Formula	Symmetry	Method	Result
CrFe2Ni	Cmm2	r2SCAN meta-GGA	hyperbolic window width 0.00 eV; average interband contribution to Im(ε) in the 800–2500 nm range 50
CaLaNi2Si4	Amm2	r2SCAN meta-GGA	shear modulus G 64.9 GPa; Young's modulus (Y) 162 GPa; Poisson's coefficient ν 0.25; density 4.88 g/cm^3; bulk modulus −V(∂P/∂V) 106 GPa; universal anisotropy index A^U 0.24
ordered Mg0.5Hg0.5S	Pmc21	r2SCAN meta-GGA	VB1–VB2 splitting 0.02 eV
K2B2S5	Pnma	r2SCAN+rVV10	effective mass of electrons along the crystallographic c axis 0.82 m0; me*[100] 2.4 m0; me* along b 37 m0
D022 TaPd3	-	r2SCAN meta-GGA	avg. Bader vol. (Ta) 13.1 Å^3; avg. Bader vol. (Pd) 15.9 Å^3
RbTl2Br4	P2/m	HSE06 hybrid DFT	computed energy gap 0.58 eV
Ba2LuNbO6	Fm-3m	r2SCAN with spin–orbit coupling	electronic band gap at the r2SCAN+SOC level 3.28 eV
La2PdPtSn4	Pm	r2SCAN meta-GGA	Fermi-level density of states g(EF) in the presence of SOC 0.39 per eV per atom
Ca5AuGa4	P4/mmm	r2SCAN meta-GGA	reflectivity at 450 nm 48 %; reflectivity at 550 nm 64 %; reflectivity at 633 nm 71 %; reflectivity at 650 nm 72 %
Sc2Sb	I4/mmm	r2SCAN meta-GGA	avg. Bader vol. (Sc) 15.2 Å^3; avg. Bader vol. (Sb) 40.0 Å^3
MgOsO4	Cmmm	r2SCAN shifted to the HSE06 gap	long-wavelength index of refraction 2.57; ε∞ 6.59; index of refraction at 589 nm 2.48; optical birefringence (λ → ∞) 0.662; birefringence at a wavelength of 589 nm 0.720; E_onset (direct absorption, α = 1/μm) 1.72 eV
ScHfRuIr	F-43m	r2SCAN meta-GGA	avg. Bader vol. (Sc) 9.5 Å^3; avg. Bader vol. (Hf) 12.6 Å^3; avg. Bader vol. (Ru) 20.6 Å^3; avg. Bader vol. (Ir) 24.2 Å^3